Calculated properties

DFT (LDA) predicts that ZrHf3O8 in I-42m (remark: doubtful) has a harmonic average of the effective mass of holes over crystal directions of 1.264 mₑ.